DFT results

Formula  Symmetry  Theory  DOS within ~0.2 eV of E<sub>F</sub> [states/eV per atom]
BaRh<sub>3</sub>Ga<sub>2</sub>  P6/mmm  DFT (LDA)  0.430